DFT results

formula & case & functional & remark & isotropic hyperfine coupling constant a$_{iso}$ of ⁹⁵Mo [MHz] & anisotropic ⁹⁵Mo hyperfine constant b (A∥ = a + 2b) [MHz] \\
\hline
bixbyite indium(III) oxide & Ga–Mo complex (Ga$_{In}$–Mo$_{In}$), charge +2, spin 1/2, on the In site with 6 O at a mean 2.19 Å and the In site with 6 O at a mean 2.19 Å, about C1 symmetry, nucleus: Mo with 6 O at 1.82 to 2.21 Å, part of the defect and with the most spin & DD-PBE0 on HSE06 geometries & transition-metal guests' couplings missed their lab check; the orbital term is left out, and may be large & 96.7 & 35.0 \\